First-principles data

a-InGaZnO4 obtained at a quenching rate of 3 K ps⁻¹, O atom (bonded to 1 Ga and 2 Zn; 3.61 Å from the defect) at an O vacancy (charge 0; the missing O was bonded to 3 In and 1 Zn; nearest metals In at 1.4 Å, In at 2.0 Å, In at 2.7 Å, Zn at 2.7 Å and Ga at 3.1 Å) by HSE06 on r2SCAN geometries (remark: such values missed their lab check; a learned potential made the glass; it may ionize in a larger cell) => ¹⁷O quadrupolar coupling constant C_Q 4.99 MHz
Ga-Zn-O in the amorphous phase (Ga:Zn at. ratio 1:5), O atom (bonded to 1 Ga and 3 Zn; 3.46 Å from the defect) at interstitial H (charge -1; as H on metal; nearest metals Zn at 1.6 Å, Zn at 2.7 Å, Zn at 2.8 Å, Zn at 3.0 Å and Zn at 3.2 Å) by HSE06 on r2SCAN geometries (remark: such values missed their lab check; a learned potential made the glass; usually not the lowest form at this charge; includes a lasting rearrangement of the glass) => ¹⁷O quadrupolar coupling constant C_Q -3.40 MHz
amorphous In-Ga-Zn oxide (In:Ga:Zn = 4:2:3), O atom (bonded to 1 In and 3 Zn; 3.41 Å from the defect) at interstitial H (charge +1; as a hydroxyl; nearest metals Zn at 2.3 Å, Zn at 2.6 Å, Zn at 2.7 Å, In at 2.8 Å and In at 2.8 Å) by LAK on r2SCAN geometries (remark: such values missed their lab check; a learned potential made the glass) => ¹⁷O quadrupolar coupling constant C_Q 2.76 MHz
In-Ga-Zn oxide (amorphous, 2:2:1 metal atomic ratio), O atom (bonded to 2 In and 1 Ga at 1.92 to 2.18 Å), quenched structure 3, no defects by HSE06 on r2SCAN geometries (remark: such values missed their lab check; a learned potential made the glass) => ¹⁷O quadrupolar coupling constant C_Q 4.59 MHz